First-principles data

[r²SCAN+rVV10] ZrO2(100) (P42/nmc)/GeS(001) (Pnma): ideal work of separation = 1.04 J/m^2, closest atomic contact across the interface = 1.87 angstrom, interfacial dipole energy = -0.60 eV
[dielectric-dependent PBE0] a-Al0.6P0.4O1.38N0.35 gate dielectric on GaN (remark: a learned potential made the glass): computed insulator band gap = 7.366 eV
[dielectric-dependent PBE0] a-Hf0.7Be0.3O1.7 gate dielectric on 4H-SiC (remark: a learned potential made the glass): computed insulator band gap = 6.440 eV
[r²SCAN+rVV10] Rh(111) in contact with CaTiO3(001) (orthorhombic perovskite type): interfacial separation = 1.89 angstrom
[r²SCAN+rVV10] B6P(10-11) (R-3m)/CrN(100) (Fm-3m): ideal work of separation = 1.61 J/m^2, closest atomic contact across the interface = 2.34 angstrom, interfacial dipole energy = 1.38 eV
[DFT (r2SCAN)] crystalline AgNi/a-HfO2, with 4.5 O/nm² at the interface (remark: a learned potential made the glass): metal work function after separation from the dielectric = 5.555 eV, unrelaxed work of adhesion = 2.484 J/m^2
[r²SCAN+rVV10] WSi2(001) (I4/mmm)/Ca2ZnN2(001) (I4/mmm) (remark: this method failed a lab check: work of separation): ideal work of separation = 1.25 J/m^2
[DFT (r2SCAN)] interface between TiAl2 and 3C-SiC(110): interface energy = 2.46 J/m^2
[r²SCAN+rVV10] Fm-3m K2Pt(111) on P-3m1 Rb2PtC2(11-20): ideal work of separation = 0.49 J/m^2, closest atomic contact across the interface = 3.03 angstrom, interfacial dipole energy = -0.23 eV
[r²SCAN+rVV10 with HSE06 band edges] Pm-3m TbMg(110) on R-3 TiNb3O6(10-11) (remark: this method failed a lab check: a barrier's change between two metals on one substrate; 4f levels left out): electron Schottky barrier = 0.39 eV, hole Schottky barrier = 0.96 eV
[dielectric-dependent PBE0] a-Zn0.8Al0.2O1.1 gate dielectric on GaN (remark: a learned potential made the glass): computed insulator band gap = 3.922 eV
[r²SCAN+rVV10] P4132 Ta3Al2C(100) on Fd-3m YNi2(100): ideal work of separation = 4.02 J/m^2, closest atomic contact across the interface = 2.00 angstrom, ΔΦ (Ta3Al2C relative to YNi2) = 0.13 eV
[r²SCAN+rVV10] ScSb(100) (Fm-3m)/Te(10-10) (P3121) (remark: this method failed a lab check: work of separation): ideal work of separation = 0.53 J/m^2
[r²SCAN with HSE06 band edges] largely disordered BeTi/a-HfSiO4, with 4.5 O/nm² at the interface (remark: a learned potential made the glass; doubtful): hole Schottky barrier = 4.987 eV
[r²SCAN+rVV10] Mo3B2(100) (P4/mbm)/6H SiC(10-10): closest atomic contact across the interface = 1.60 angstrom, interfacial dipole energy = -0.24 eV
[r²SCAN+rVV10] Ba3As14(001) (P21/c)/GeS(100) (Pnma): ideal work of separation = 0.18 J/m^2, closest atomic contact across the interface = 3.24 angstrom, interfacial dipole energy = -0.45 eV